DFT results

MgZr2O5 (Cmcm), (001) surface, 15.6 Å film
functional: HSE06@PBE
calculated Eg^dir: 5.458 eV